Computed values

formula & case & method & remark & result \\
\hline
amorphous InGaZnO4 of low density (5.53 g/cm³) & O atom (bonded to 3 In; to 4 In without the defect; 2.37 Å from the defect) at an O vacancy holding two H (charge +2; as one H on metal and a hydroxyl; the missing O was bonded to 3 In and 1 Ga; nearest metals Ga at 1.9 Å, In at 2.3 Å, In at 2.4 Å, In at 2.6 Å and In at 3.5 Å) & r2SCAN & such values missed their lab check; a learned potential made the glass; includes a lasting rearrangement of the glass; the sign means little, as η is near 1 & electric quadrupole coupling constant C_Q of the O-17 nucleus 4.74 MHz; η$_{Q}$ 0.97 \\
α-cristobalite SiO2(101) with 4.9 single silanols per nm² & reaction O-[C3H9Si]* + MoO2Cl2 → O-MoOCl2(O[C3H9Si])* at a full inhibitor layer of (dimethylamino)trimethylsilane (bound by SiMe3(NMe2) + H* → SiC3H9* + C2H7N; 2.5 per nm²), 1.63 nm² cell & HSE06-D3(BJ)//r2SCAN+rVV10 & not checked against measurements & E$_{TS}$ relative to the separated reactants 1.43 eV; transition-state energy relative to the adsorbed state 1.97 eV; reaction energy to the adsorbed products, relative to the separated reactants -0.57 eV \\